First-principles data

Formula; Symmetry; Case; Functional; Result
cadmium tin chloride (CdSnCl₆); R3̄, rhombohedral; -; r2SCAN; median of the energy distribution of optical transitions 8.519 eV
Cd3HgS4; R3m; +2% biaxial strain in the (11-20) plane; r2SCAN; "median of the energy distribution of optical transitions 5.362 eV; strain energy per atom 5.192 meV per atom; average in-plane stress (σxx + σyy)/2 (tensile > 0) 1.754 GPa"
thortveitite-type Sc₂Ge₂O₇; -; under 12 GPa pressure; BEEF-vdW; median of the energy distribution of optical transitions 8.738 eV
Ga2Al3P5; Cm; +0.75% uniaxial strain along [100]; PBEsol; "median of the energy distribution of optical transitions 4.521 eV; strain energy per atom 0.489 meV per atom; stress along the uniaxial loading direction (positive for tension) 1.086 GPa"
platinum thallium fluoride (PtTl₂F₆); P3̄m1, trigonal; -; HSE06+BSE; median of the energy distribution of optical transitions 6.896 eV
N; Immm, orthorhombic; under 1.5 GPa pressure; TASK; median of the energy distribution of optical transitions 12.54 eV
ZrSeTe; I212121; +1% uniaxial strain along [010], other dimensions held; r2SCAN; median of the energy distribution of optical transitions 3.835 eV
β-SnS; -; ε_[010] = -1.6%, uniaxial; LDA; median of the energy distribution of optical transitions 2.367 eV
Cu2ZnGeSe4; Pmn21; on the lattice of Cu2ZnSiSe4; BEEF-vdW; median of the energy distribution of optical transitions 3.751 eV
strontium lead telluride (SrPb₂Te₃); P3̄m1, trigonal; with the lattice vectors of SrCa₂Te₃; PBEsol; median of the energy distribution of optical transitions 2.876 eV
KNbO3; Pm-3m; +0.5% uniaxial strain along [001]; PBEsol; "median of the energy distribution of optical transitions 5.052 eV; strain energy per atom 0.334 meV per atom; stress along the uniaxial loading direction (positive for tension) 1.913 GPa"
Li2CuSbS4; Pc; +2% biaxial strain in the (001) plane; r2SCAN; "median of the energy distribution of optical transitions 4.914 eV; strain energy per atom 3.743 meV per atom; average in-plane stress (σxx + σyy)/2 (tensile > 0) 1.518 GPa"
SO₂; Aea2, orthorhombic; ε_[100] = +0.8%, uniaxial; rev-vdW-DF2; "median of the energy distribution of optical transitions 8.476 eV; strain energy per atom -0.024 meV per atom; stress along the uniaxial loading direction (positive for tension) 0.110 GPa"
indium sulfide (InS); Pnnm, orthorhombic; shear strain of +3.38% between the [010] and [100] directions; mBJ; median of the energy distribution of optical transitions 5.090 eV
Sb₂O₃; R3̄c, rhombohedral; -; r2SCAN-L; median of the energy distribution of optical transitions 5.704 eV
calcium bismuth oxide (Ca₅Bi₂O₂); P4/mmm, tetragonal; +1.2% isotropic strain within the (001) plane; PBEsol; "median of the energy distribution of optical transitions 3.465 eV; strain energy per atom 2.439 meV per atom; average in-plane stress (σxx + σyy)/2 (tensile > 0) 1.499 GPa"